Computed values

formula	symmetry	case	functional	remark	result
Sn₂Ag₃Sb	P4/mmm	-	TM	doubtful	R(589 nm) 75.10 %; real part of the complex refractive index at 589 nm 1.904; k (589 nm) 4.706
Cd3SbBr3	Pm-3m	-	r2SCAN	-	R(589 nm) 26.60 %; real part of the complex refractive index at 589 nm 2.868; k (589 nm) 0.818; real part of the complex refractive index at 193 nm 1.468; k (193 nm) 1.145
Mo₃Cr₄	C2/m	-	MS2	-	R(589 nm) 63.37 %; real part of the complex refractive index at 589 nm 4.085; k (589 nm) 4.331; real part of the complex refractive index at 193 nm 0.747; k (193 nm) 2.940
ordered In₀.₅Al₀.₅P₀.₅As₀.₅	I4₁md	-	MS-PBEl	-	R(589 nm) 47.52 %; real part of the complex refractive index at 589 nm 4.449; k (589 nm) 2.054; real part of the complex refractive index at 193 nm 1.173; k (193 nm) 2.636
silicon diselenide	P-3m1	-	r2SCAN+D4	-	R(589 nm) 30.10 %; real part of the complex refractive index at 589 nm 3.398; k (589 nm) 0.320; real part of the complex refractive index at 193 nm 2.448; k (193 nm) 2.702
YCsRb₂F₆	Fm-3m	-	r2SCAN	-	R(589 nm) 3.177 %; real part of the complex refractive index at 589 nm 1.434; k (589 nm) 0.000; real part of the complex refractive index at 193 nm 1.579; k (193 nm) 0.022
CoAlRu	Pmm2	-	r2SCAN	not the ground state	R(589 nm) 61.33 %; real part of the complex refractive index at 589 nm 3.885; k (589 nm) 4.040; real part of the complex refractive index at 193 nm 1.578; k (193 nm) 2.040
PbGe₂SSe₂	Imm2	at 6 GPa	r2SCAN	-	R(589 nm) 57.14 %; k (589 nm) 3.087; real part of the complex refractive index at 193 nm 0.991; k (193 nm) 1.862